Computed values

Q: What does r²SCAN give for TiB<sub>2</sub> (space group P6/mmm, #191) (AlB<sub>2</sub>-type, (0001)[1-100] shear, other stress components relaxed)?
A: The strain normal to the plane (at 21% shear strain) is 5.0 %, the strain normal to the plane (at 24.5% shear strain) is 6.6 %, the strain normal to the plane (at 28% shear strain) is 8.3 %, the strain normal to the plane (at 31.5% shear strain) is 10.1 % and the strain normal to the plane (at 35% shear strain) is 12.1 %.

Q: What does PBEsol on HSE06 geometries give for Si on Al's site next to a vacancy of Al in wurtzite AlN (space group P63mc) (charge -1, spin 1/2, about C1 symmetry, nucleus: N with 4 Al at 1.89 to 1.90 Å, 2.9 Å from the atom with the most spin)?
A: The isotropic ¹⁴N hyperfine coupling a is 3.07 MHz, the axial ¹⁴N hyperfine coupling b (A∥ = a + 2b) is 1.93 MHz, the quadrupole coupling eQVzz/h of ¹⁴N is 0.06 MHz and the net spin on the atom (in its Voronoi cell) is 0.036 electrons.

Q: What does r²SCAN give for interstitial Cd in Mo2C (space group Pbcn)?
A: The Bader charge of Cd is -0.03 e, the magnetic moment of Cd is 0 μB, the relaxation volume is 20.5 Å³, the shortest Cd-C distance is 2.41 Å and the shortest Cd-Mo distance is 2.47 Å.

Q: What does HSE06 on r²SCAN+rVV10 geometries give for W-substituted 2H-MoS<sub>2</sub> (P63/mmc, 4.17% of Mo replaced, N_W = 7.7×10²⁰ cm⁻³) (layered bulk crystal, periodic neutral dopants, pristine r2SCAN+rVV10 cell, no SOC) (remark: not checked against measurements)?
A: The number of free carriers per dopant in the host's bands is 0.00, the calculated band gap of the undoped host is 1.489 eV and the calculated gap between the doped cell's filled and empty bands (at the sampled k-points) is 1.483 eV.

Q: What does r²SCAN give for the Sr<sub>La</sub>-H<sub>i</sub> associate in hexagonal La<sub>2</sub>O<sub>3</sub> (space group P-3m1, #164) (charge 0, C1 symmetry, local vibrational mode: the 3rd highest of 3, a bend or wag of H across its bond to O) (remark: may lie within the host's longitudinal optical band)?
A: The share of the mode's kinetic energy (on the defect's H) is 0.65, the share of the mode's kinetic energy (on an O 0.97 Å from the defect's H) is 0.06, the share of the mode's kinetic energy (on a nearby O) is 0.04 and the angle of the motion from the c axis (for the defect's H) is 54 degrees.

Task: estimate the DD-PBE0 on HSE06 geometries result for Pd<sub>Ga</sub> in zinc-blende GaAs (charge -1, spin 1, about C3v symmetry, nucleus: Ga with 4 As at 2.42 to 2.46 Å, 4.09 Å from the atom with the most spin, mean of 3 alike) (remark: the ground state is unsure; sensitive to the k-mesh).
Answer: net spin on the atom (in its Voronoi cell) 0.006 electrons

Task: estimate the r²SCAN result for an extra Ag atom in amorphous SiO<sub>2</sub> with one OH group per six Si (q = +2, average of the lowest-energy sites of the cells) (remark: this method missed its lab check; the glass is a bond-switching model; an electronic state is unsure).
Answer: distance from Ag to its nearest atom 2.17 Å

Q: What does HSE06 on r²SCAN+rVV10 geometries give for lanthanum- and niobium-codoped HfO<sub>2</sub>, space group Pbcn (No. 60), cation-site fractions 6.25% La and 6.25% Nb (on a (001) polar-phase template at -2% epitaxial strain, in its own energetically favored orientation, one Hf<sub>28</sub>La<sub>2</sub>Nb<sub>2</sub>O<sub>64</sub> quasirandom configuration) (remark: not checked against measurements)?
A: The highest filled level relative to the polar Pca21 film's (aligned at the anions) is -0.32 eV and the lowest empty level relative to the polar Pca21 film's (aligned at the anions) is 0.09 eV.

Q: What does B3LYP-D4/C-PCM give for hydrolysis of the Al–P bond in the AlP cluster model AlCl2(H2O)-PH2 by H2O in aqueous solution (neat H₂O, hydrolytic route, 3 added explicit H₂O) (remark: this method missed its lab check; the metal has fewer neighbors than in many solids, so may react far more easily than its film; the metal may hold too few waters; ωB97M-V's barriers on metals are below measured ones)?
A: The Gibbs energy rise at 25 °C (between the two points that set ωB97M-V's barrier) is 25.9 kJ/mol.

Task: estimate the r²SCAN result for the C<sub>O</sub>-Ge<sub>Si</sub> associate in α-quartz SiO<sub>2</sub> (space group P3<sub>2</sub>21, #154) (lowest-energy configuration for each charge state) (remark: not checked against measurements).
Answer: lowest principal value of the elastic dipole (positive if it expands the crystal) (charge -2, Fermi level at the valence band top) -2.1 eV, middle principal value of the elastic dipole (positive if it expands the crystal) (charge -2, Fermi level at the valence band top) 2.5 eV and highest principal value of the elastic dipole (positive if it expands the crystal) (charge -2, Fermi level at the valence band top) 7.0 eV

Q: What does r²SCAN+rVV10//rev-vdW-DF2 give for Rh(EtCp)(CO)2 adsorbed on Rh(111) precovered with 7.6 CO per nm² (slab area 1.57 × 10⁻¹⁴ cm² per cell) (remark: the same calculation in rev-vdW-DF2 missed its lab check on clean surfaces; the slab's lower magnetic state isn't used)?
A: The adsorption energy (negative if bound) is -3.56 eV.

Task: estimate the DD-PBE0 on HSE06 geometries result for Ga on P's site in zinc-blende InP (space group F-43m) (charge -1, spin 1/2, about C1 symmetry, nucleus: P with 4 In at 2.56 to 2.58 Å, 4.21 Å from the atom with the most spin).
Answer: net spin on the atom (in its Voronoi cell) 0.067 electrons